r²SCAN+rVV10 run on SrTh2I6 in P-3m1 finished: volumetric mass density = 6.22 g cm⁻³, signed distance to the hull of all other phases (positive above) = 64 meV per atom, cohesive energy Ec = 3.96 eV per atom
r²SCAN run on Cs2WSe4 in Fd-3m, #227 finished: volumetric mass density = 1.67 g cm⁻³, signed distance to the hull of all other phases (positive above) = 140 meV per atom, cohesive energy Ec = 3.70 eV per atom
r²SCAN+U run on SrCdMn2O6 in Pmn2_1, #31 finished: volumetric mass density = 6.33 g cm⁻³, signed distance to the hull of all other phases (positive above) = 88 meV per atom
r²SCAN+U run on Au2CrO4 in I4_1/amd, #141 finished: volumetric mass density = 7.18 g cm⁻³, signed distance to the hull of all other phases (positive above) = 139 meV per atom